Computed values

Within DFT (r2SCAN), In4AlAs2Sb3 (space group Cm, monoclinic) is found to have a density of 5.348 g/cm³, a mean distance to the nearest neighbour of 2.669 Å, a lattice constant a of 14.76 Å, a lattice constant b of 4.445 Å, a lattice constant c of 10.90 Å and a β of the conventional cell of 119.6 °.